DFT results

[r2SCAN + spin-orbit coupling] InBiLi4O6 in C2: valence-band spin splitting Δv = 2 meV, conduction band spin-splitting energy = 0.00 meV
[r2SCAN + spin-orbit coupling] NaCuHfSe2S in Cmcm: valence-band spin splitting Δv = 0.00 meV, valence-band linear Rashba/Dresselhaus spin-splitting coefficient = 0.00 eV Å, conduction band spin-splitting energy = 0.00 meV, conduction-band spin-splitting coefficient α = 0.00 eV Å
[r2SCAN + spin-orbit coupling] ZrAg2Se2S in C2/m: valence-band spin splitting Δv = 0.00 meV, valence-band linear Rashba/Dresselhaus spin-splitting coefficient = 0.00 eV Å, conduction band spin-splitting energy = 0.00 meV, conduction-band spin-splitting coefficient α = 0.00 eV Å
[r2SCAN + spin-orbit coupling] AgSO3F in P2_1: valence-band spin splitting Δv = 1 meV, conduction band spin-splitting energy = 0.00 meV